[rev-vdW-DF2//r2SCAN+rVV10] SiMe4 adsorbed on hydroxylated monoclinic HfO2(001), with 7.6 bridging OH per nm², adsorbed as the whole molecule, 0.95 per square nanometre (remark: not checked against measurements): E_ads (negative for stable adsorption) = -0.43 eV
[optB88-vdW//rev-vdW-DF2] (CH3)2NNH2 adsorbed on Cl-precovered Ru(0001) with 5.9 Cl atoms per nm², surface cell area 1.02 nm² (remark: the same calculation in rev-vdW-DF2 missed its lab check on clean surfaces): adsorption energy (negative values indicate binding) = -1.56 eV, ΔΔE_ads vs. clean surface (positive = weaker binding) = 0.25 eV
[ωB97M-V//r2SCAN+rVV10] AsH3* on bixbyite Y2O3(111) fluorinated with 3.1 bridging F per nm², adsorbed as the whole molecule, 0.52 per square nanometre (remark: not checked against measurements): E_ads (negative for stable adsorption) = -0.53 eV
[r2SCAN+rVV10//rev-vdW-DF2] Al(CH3)3 adsorbed on Mo(110) precovered with 2.3 (Cp) per nm², 1.75 nm² cell (remark: the same calculation in rev-vdW-DF2 missed its lab check on clean surfaces; an adsorbed state may be short-lived; it may split as it lands): adsorption energy (negative values indicate binding) = -1.91 eV
[RPBE-D3//r2SCAN+rVV10] TaCl5/GaN(10-10), clean surface, adsorbed as the whole molecule, 1.01 per square nanometre (remark: not checked against measurements; partly dissociated, with a bond stretched by over 18%): E_ads (negative for stable adsorption) = -3.73 eV
[RPBE-D3//r2SCAN+rVV10] SiH3(NiPr2) adsorbed on Si0.5Ge0.5(100)-(2×1), with one Cl on each dimer atom, coverage 0.82 per nm², intact (remark: not checked against measurements; one random arrangement of the alloy; at best metastable, as a reacted form is lower in r2SCAN+rVV10): E_ads (negative for stable adsorption) = -0.39 eV
[rev-vdW-DF2//r2SCAN+rVV10] SiF4 on the fully Si–H terminated Si(110) surface, adsorbed as the whole molecule, 0.80 per square nanometre (remark: not checked against measurements): E_ads (negative for stable adsorption) = -0.15 eV
[HSE06-D3//r2SCAN+rVV10] acetylacetone (enol) adsorbed on fluorinated hexagonal La2O3(0001), with 15.0 F per nm², adsorbed as the whole molecule, 0.83 per square nanometre (remark: not checked against measurements; one of several forms of this termination; the surface is metastable, as it has a lower form): E_ads (negative for stable adsorption) = -1.24 eV